Compound; Space group; Theory; Result
AuGa2Cl8; C2/m; r²SCAN+rVV10 shifted to the HSE06 gap; "computed absorption onset energy minus bandgap 0.04 eV; absorption threshold for vertical transitions at α = 10 μm⁻¹ 3.52 eV; absorption coefficient at 589 nm from direct transitions 0.00 per μm; ideal solar cell efficiency η (thickness L = 0.5 μm, direct absorption) 5.2 %"
Tl2Zr(PO4)2; P-3; r²SCAN + spin-orbit coupling; "spin splitting ΔE_VB 0.00 meV; valence-band linear Rashba/Dresselhaus spin-splitting coefficient 0.00 eV Å; spin-orbit-induced spin splitting in the conduction band 0.00 meV; spin-splitting coefficient α for conduction electrons 0.00 eV Å"
Rb2ScPaSe4; P2/m, monoclinic; r²SCAN+rVV10; "average partial charge on rubidium by Bader partitioning 0.77 e; average partial charge on scandium by Bader partitioning 1.75 e; average partial charge on protactinium by Bader partitioning 1.95 e; average partial charge on selenium by Bader partitioning -1.31 e"
VAt2; P-3m1; HSE06; computed bandgap 3.4 eV
Ca2MgAl2; Immm, orthorhombic; r2SCAN; "closest Al–Al contact distance 2.75 Å; closest Mg–Al contact distance 2.83 Å; closest Ca–Al contact distance 3.32 Å"
C12H16B2CaO6; P-1, triclinic; r²SCAN+rVV10; "number of 1s electrons per hydrogen atom in filled states 0.6; VBM-referenced center of mass of the occupied H 1s partial DOS -5.44 eV; number of 2p electrons per boron atom in filled states 1.3; VBM-referenced center of mass of the occupied B 2p partial DOS -5.23 eV; number of 2p electrons per carbon atom in filled states 2.9; VBM-referenced center of mass of the occupied C 2p partial DOS -3.63 eV"
La3Ni4Ge4; Immm, orthorhombic; r2SCAN; "number of 5d electrons per lanthanum atom in filled states 2.2; occupied La 5d band centre relative to E_F -2.46 eV; number of 4f electrons per lanthanum atom in filled states 0.2; occupied La 4f band centre relative to E_F -1.60 eV; number of 3d electrons per nickel atom in filled states 8.9; occupied Ni 3d band centre relative to E_F -1.78 eV"
Pd2Pt5Ga; Pbam, orthorhombic; r2SCAN; "bare conduction-electron plasma energy E_p 3.69 eV; smallest eigenvalue of the unscreened plasma frequency tensor 3.00 eV; −Re(ε)/Im(ε) at a wavelength of 633 nm 0.70; solar absorptivity of the opaque material 28 %; light transmittance τ_v of a 10 nm layer 19 %; energy width ΔE of the hyperbolic window 0.00 eV"